Simulation summary

At the rev-vdW-DF2 level, Se$_{2}$SnTe$_{2}$Zn$_{3}$ [Pm] shows an average Zn-site bond length (3 nearest neighbors) of 2.712 Å.